Calculated properties

hydroxylated α-Al2O3(0001) (15.3 bridging OH/nm²), surface Al atom (bonded to 6 O, and to Al of the adsorbate; 3.1 Å below the adsorbate-free surface's top heavy atom) beside the adsorbed product of the step O-H* + (O)2AlEt* → (O)3Al* + C2H6 (earlier: AlEt3 monomer binds at O-H and loses Et as C2H6, then the grafted group loses Et as C2H6 to another O-H), coverage 0.73 per nm²; PBEsol ΔSCF on r2SCAN+rVV10 geometries (remark: its lab check passed, but had no case like this; the product may have lower forms); core-level Al 2p3/2 binding-energy shift (relative to the substrate's own line) 0.10 eV